DFT results

| formula | space group | theory | remark | elastic Debye temperature [K] |
|---|---|---|---|---|
| Sn$_{5}$SiGe$_{6}$ | P31m, No. 157 | GGA-PBE | doubtful | 265.1 |
| L12 Pd3Pt | Pm-3m | PET-OMat-S (machine-learned potential) | - | 242.7 |
| CuNi3 | Pm-3m | PET-OMat-S (machine-learned potential) | - | 442.3 |
| GeSi5 | C2/m | GFN1-xTB (tight binding) | - | 485.0 |
| Na$_{4}$BrF$_{3}$ | Pm$\bar{3}$m, No. 221 | GGA-PBE | - | 337.6 |
| BaEuO2 | P4/mmm | MACE-MPA-0 (machine-learned potential) | - | 316.8 |
| NiCdZnSn | P3m1 | GGA-PBEsol | - | 208.3 |
| ordered Ge$_{1.5}$Si$_{3.5}$C | Cm, No. 8 | PET-OMat-S (machine-learned potential) | - | 548.0 |
| ordered Al$_{0.5}$In$_{1.5}$PO$_{5}$ | P1, No. 1 | SevenNet-l3i5+D3(BJ) (machine-learned potential) | - | 402.8 |
| ordered CdTe$_{0.75}$S$_{0.25}$ | P$\bar{4}$3m, No. 215 | GGA-PBE | - | 165.1 |
| tantalum niobium nitride TaNbN | P3m1, No. 156 | GGA-PBEsol | - | 462.9 |
| Pt-Au compound PtAu | P4/mmm, No. 123 | PET-MAD-S 1.6 (machine-learned potential) | - | 179.6 |
| Ga2ScN3 | Cm | MACE-MPA-0 (machine-learned potential) | - | 500.0 |
| PtNi$_{7}$GeSi$_{3}$ | Pm, No. 6 | PET-OMat-S (machine-learned potential) | - | 315.0 |
| Ta-W compound TaW | Pm$\bar{3}$m, No. 221 | EAM (force field) | - | 311.1 |
| BaTeS$_{2}$ | P$\bar{4}$2$_{1}$m, No. 113 | GGA-PBE | - | 236.3 |
| Ga$_{2}$AsN | P$\bar{4}$m2, No. 115 | PET-MAD-S 1.6 (machine-learned potential) | - | 405.4 |
| ordered TiSi$_{0.5}$Ge$_{0.5}$N$_{2}$O | P1, No. 1 | GGA-PBEsol | - | 486.4 |
| Sr4Te3Se | Pm-3m | PET-OMAD-S (machine-learned potential) | - | 217.5 |
| Ni$_{3}$P$_{2}$Cl$_{2}$ | C2/m, No. 12 | GGA-PBE | - | 346.3 |
| Hf2N2S | P63/mmc | GGA-PBE | - | 377.8 |
| ordered Sn$_{0.25}$Si$_{0.25}$Ge$_{0.5}$ | Cm, No. 8 | GFN1-xTB (tight binding) | - | 286.4 |
| Ag$_{2}$CS$_{3}$ | Cmc2$_{1}$, No. 36 | SevenNet-0 (machine-learned potential) | - | 158.1 |
| ordered Ba$_{0.5}$Sr$_{0.25}$Ca$_{0.25}$TiO$_{3}$ | I4/mmm, No. 139 | rigid-ion Morse (force field) | - | 592.2 |
| In$_{3}$P$_{2}$As | Cm, No. 8 | PET-MAD-S 1.6+D3(BJ) (machine-learned potential) | - | 266.0 |
| gold copper antimonide AuCuSb$_{2}$ | P$\bar{3}$m1, No. 164 | GGA-PBE | - | 174.7 |
| hafnium vanadium oxide HfVO$_{4}$ | Pmc2$_{1}$, No. 26 | MACE-MPA-0 (machine-learned potential) | - | 294.1 |
| strontium tin oxide SrSnO$_{2}$ | P2$_{1}$/c, No. 14 | SevenNet-l3i5+D3(BJ) (machine-learned potential) | - | 279.0 |
| tantalum molybdenum carbide TaMoC$_{2}$ | P$\bar{6}$m2, No. 187 | GGA-PBEsol | - | 609.3 |
| AlScInYO$_{6}$ | R3, No. 146 | GGA-PBEsol | - | 568.5 |
| Cd2SeS | P-4m2 | PET-OMAD-S+D3(BJ) (machine-learned potential) | - | 182.9 |
| ordered Sc$_{0.5}$In$_{0.5}$N | P4/mmm, No. 123 | LDA | - | 627.6 |